Compound  Case  Method  Ground-state Bader charge of Cu [e]  Bader atomic charge q(Cu) in the core-hole final state, hole charge counted [e]
adsorbate-free Cu(111)  surface Cu atom (bonded to 9 Cu, and to O of the adsorbate; 0.2 Å above the adsorbate-free surface's top heavy atom; one of 2 alike) beside intact adsorbed Hf(OtBu)4, coverage 0.67 per nm²  r2SCAN on r2SCAN+rVV10 geometries  0.20  0.70